Calculated properties

When a rearranged form of bare monoclinic ZrO2(001), after adsorbing 11.2 HBr per nm² (1.07 nm² cell) is calculated with r2SCAN+rVV10 (remark: a rebuilt layer, which a real surface needn't reach; from a provisional projection), the mean H-O ICOHP (added H bonded to 1 O) is -9.02 eV and the mean H-O bond order ICOBI (added H bonded to 1 O) is 0.72.